Computed values

G0W0 from r²SCAN (with r²SCAN's spin-orbit coupling added) predicts that defect chalcopyrite CdAl2S4 has a calculated E_g^dir (G0W0+SOC) of 4.71 eV and a calculated ΔE_g (direct minus fundamental, SOC-corrected G0W0) of 0.04 eV.

G0W0 from r²SCAN (with r²SCAN's spin-orbit coupling added) gives In7As5S3 (R3m, no. 160) a calculated E_g^dir (G0W0+SOC) of 0.90 eV and a calculated ΔE_g (direct minus fundamental, SOC-corrected G0W0) of 0.00 eV.

G0W0 from r²SCAN (with r²SCAN's spin-orbit coupling added) gives 1T-HfSe2 a calculated E_g^dir (G0W0+SOC) of 2.12 eV and a calculated ΔE_g (direct minus fundamental, SOC-corrected G0W0) of 1.06 eV.

G0W0 from r²SCAN (with r²SCAN's spin-orbit coupling added) gives Zr3SnO8 (Pmmm, no. 47) a calculated E_g^dir (G0W0+SOC) of 4.58 eV and a calculated ΔE_g (direct minus fundamental, SOC-corrected G0W0) of 0.00 eV.

G0W0 from r²SCAN (with r²SCAN's spin-orbit coupling added) predicts that ZnSnTeO6 (P42nm, no. 102) has a calculated E_g^dir (G0W0+SOC) of 3.18 eV and a calculated ΔE_g (direct minus fundamental, SOC-corrected G0W0) of 0.00 eV.

G0W0 from r²SCAN gives 6H-SiC a calculated E_g^dir (G0W0+SOC) of 4.46 eV and a calculated ΔE_g (direct minus fundamental, SOC-corrected G0W0) of 1.21 eV.

G0W0 from r²SCAN (with r²SCAN's spin-orbit coupling added) gives ZnInAlO4 (Cmcm) a calculated E_g^dir (G0W0+SOC) of 4.22 eV and a calculated ΔE_g (direct minus fundamental, SOC-corrected G0W0) of 0.18 eV.

G0W0 from r²SCAN (with r²SCAN's spin-orbit coupling added) predicts that Ca3As2O6 (P-1) has a calculated E_g^dir (G0W0+SOC) of 5.88 eV and a calculated ΔE_g (direct minus fundamental, SOC-corrected G0W0) of 0.01 eV.

G0W0 from r²SCAN (with r²SCAN's spin-orbit coupling added) predicts that zinc-blende MgTe has a calculated E_g^dir (G0W0+SOC) of 3.93 eV and a calculated ΔE_g (direct minus fundamental, SOC-corrected G0W0) of 0.00 eV.

G0W0 from r²SCAN (with r²SCAN's spin-orbit coupling added) gives BiNbO4 (P2/c, no. 13) a calculated E_g^dir (G0W0+SOC) of 3.34 eV and a calculated ΔE_g (direct minus fundamental, SOC-corrected G0W0) of 0.00 eV.

G0W0 from r²SCAN (with r²SCAN's spin-orbit coupling added) predicts that ZnSiAs2 (Pna21, no. 33) has a calculated E_g^dir (G0W0+SOC) of 2.01 eV and a calculated ΔE_g (direct minus fundamental, SOC-corrected G0W0) of 0.20 eV.

G0W0 from r²SCAN (with r²SCAN's spin-orbit coupling added) predicts that In6Te11Se4 (Cm) has a calculated E_g^dir (G0W0+SOC) of 1.79 eV and a calculated ΔE_g (direct minus fundamental, SOC-corrected G0W0) of 0.10 eV.

G0W0 from r²SCAN (with r²SCAN's spin-orbit coupling added) gives WN2 (P-6m2, no. 187) a calculated E_g^dir (G0W0+SOC) of 1.59 eV and a calculated ΔE_g (direct minus fundamental, SOC-corrected G0W0) of 0.27 eV.

G0W0 from r²SCAN (with r²SCAN's spin-orbit coupling added) predicts that TlYO3 (P-3c1) has a calculated E_g^dir (G0W0+SOC) of 2.60 eV and a calculated ΔE_g (direct minus fundamental, SOC-corrected G0W0) of 0.23 eV.

G0W0 from r²SCAN (with r²SCAN's spin-orbit coupling added) gives GaGeCN (P3m1, no. 156) a calculated E_g^dir (G0W0+SOC) of 3.31 eV and a calculated ΔE_g (direct minus fundamental, SOC-corrected G0W0) of 0.00 eV.

G0W0 from r²SCAN (with r²SCAN's spin-orbit coupling added) gives CaHf(BO3)2 (R-3) a calculated E_g^dir (G0W0+SOC) of 8.26 eV and a calculated ΔE_g (direct minus fundamental, SOC-corrected G0W0) of 0.00 eV.

G0W0 from r²SCAN (with r²SCAN's spin-orbit coupling added) predicts that CsBa2GeO4F (I4/mcm, no. 140) has a calculated E_g^dir (G0W0+SOC) of 6.92 eV and a calculated ΔE_g (direct minus fundamental, SOC-corrected G0W0) of 0.33 eV.

G0W0 from r²SCAN gives MgAl2S4 (Fd-3m, no. 227) a calculated E_g^dir (G0W0+SOC) of 4.31 eV and a calculated ΔE_g (direct minus fundamental, SOC-corrected G0W0) of 0.06 eV.

G0W0 from r²SCAN predicts that AlBO3 (P6322) has a calculated E_g^dir (G0W0+SOC) of 7.40 eV and a calculated ΔE_g (direct minus fundamental, SOC-corrected G0W0) of 0.48 eV.

G0W0 from r²SCAN predicts that ScH3 (R-3c, no. 167) has a calculated E_g^dir (G0W0+SOC) of 2.97 eV and a calculated ΔE_g (direct minus fundamental, SOC-corrected G0W0) of 0.00 eV.

G0W0 from r²SCAN (with r²SCAN's spin-orbit coupling added) predicts that LuBr3 (R-3c, no. 167) has a calculated E_g^dir (G0W0+SOC) of 6.40 eV and a calculated ΔE_g (direct minus fundamental, SOC-corrected G0W0) of 0.24 eV.

G0W0 from r²SCAN (with r²SCAN's spin-orbit coupling added) predicts that In3AsS3 (Cm, no. 8) has a calculated E_g^dir (G0W0+SOC) of 1.57 eV and a calculated ΔE_g (direct minus fundamental, SOC-corrected G0W0) of 0.06 eV.

G0W0 from r²SCAN (with r²SCAN's spin-orbit coupling added) predicts that Sn8Si4TeSe5S10 (P1, no. 1) has a calculated E_g^dir (G0W0+SOC) of 2.28 eV and a calculated ΔE_g (direct minus fundamental, SOC-corrected G0W0) of 0.00 eV.

G0W0 from r²SCAN (with r²SCAN's spin-orbit coupling added) predicts that PtSiS (P213, no. 198) has a calculated E_g^dir (G0W0+SOC) of 2.15 eV and a calculated ΔE_g (direct minus fundamental, SOC-corrected G0W0) of 0.21 eV.